Simulation summary

1. Na3PO4 [Pnma]: r²SCAN net spin moment 0.00 μ_B/atom
2. triclinic CaZrF6 (calcium zirconium hexafluoride) [P-1, No. 2]: r²SCAN net spin moment 0.00 μ_B/atom
3. Heusler LiAg2In: r²SCAN net spin moment 0.00 μ_B/atom
4. rhombohedral ZrSe2 (zirconium(IV) selenide) [R-3m, No. 166]: HSE06+D3 net spin moment 0.00 μ_B/atom
5. tetragonal Pd2HfTe2 [I-42d, No. 122]: r²SCAN+rVV10 net spin moment 0.00 μ_B/atom
6. tetragonal Tl2PbP4O12 [I-4, No. 82]: r²SCAN net spin moment 0.00 μ_B/atom
7. monoclinic RaPbF4 [Cm, No. 8]: HSE net spin moment 0.00 μ_B/atom
8. orthorhombic NaLiPdTe2 [Cmc2_1, No. 36]: r²SCAN net spin moment 0.00 μ_B/atom
9. trigonal AgSnTeI [P3m1, No. 156]: r²SCAN net spin moment 0.00 μ_B/atom
10. orthorhombic Y2Ir2AlGe3 [Immm, No. 71]: r²SCAN net spin moment 0.00 μ_B/atom
11. Cu3Au-type Pt3Cd: r²SCAN net spin moment 0.00 μ_B/atom
12. monoclinic Zn2H2(BF4)F [Cm, No. 8]: r²SCAN net spin moment 0.00 μ_B/atom
13. orthorhombic AlPO4 (aluminium orthophosphate) [Cmmm, No. 65]: HSE net spin moment 0.00 μ_B/atom
14. trigonal PdPtBi2 [P-3m1, No. 164]: r²SCAN net spin moment 0.00 μ_B/atom
15. ZnAl2S4 [I-4]: r²SCAN net spin moment 0.00 μ_B/atom
16. tetragonal SrBiI [P4/nmm, No. 129]: r²SCAN+rVV10 net spin moment 0.00 μ_B/atom
17. tetragonal TmB2C2 [I4/mcm, No. 140]: r²SCAN (remark: 4f moments left out) net spin moment 0.00 μ_B/atom
18. trigonal SbSeI (antimony selenide iodide) [P3m1, No. 156]: r²SCAN+D4 net spin moment 0.00 μ_B/atom
19. C15b ZrCu5: r²SCAN net spin moment 0.00 μ_B/atom
20. C4H4O2N4 [Fmmm]: HSE06+D3 net spin moment 0.00 μ_B/atom
21. SrAu2 [Imma]: r²SCAN+rVV10 net spin moment 0.00 μ_B/atom
22. orthorhombic Y2HfO5 [Cmcm, No. 63]: HSE net spin moment 0.00 μ_B/atom
23. SrMgH4 [Cmc21]: r²SCAN net spin moment 0.00 μ_B/atom
24. tetragonal MgBr2 (magnesium dibromide) [I-42d, No. 122]: r²SCAN+rVV10 net spin moment 0.00 μ_B/atom